We ran transition-state theory on HSE06-D3(BJ)//r2SCAN+rVV10 on the reaction Ru(dmbd)(CO)3 → Ru(dmbd)(CO)2* + CO (Ru(dmbd)(CO)3 = tricarbonyl(2,3-dimethylbutadiene)ruthenium) at a full inhibitor layer of (dimethylamino)trimethylsilane (bound by SiMe3(NMe2) + H* → SiC3H9* + C2H7N; 0.7 per nm²) on model SiOCH: methylated a-SiO2, 2.8 Si-CH3 nm⁻², 1.4 OH nm⁻² (1.45 nm² cell, gas at 10 Pa) (remark: not checked against measurements; from a constrained structure, not a true saddle; one patch of a glass that a learned potential made; the slab may have a lower form; with estimated vibrations) and found that its Arrhenius activation energy of the reaction from the adsorbed state (250 °C) is 1.90 eV, its log10 of the rate constant of the reaction from the adsorbed state in s⁻¹ (250 °C) is -5.3 and its log10 of the reaction probability per collision (250 °C) is -18.6.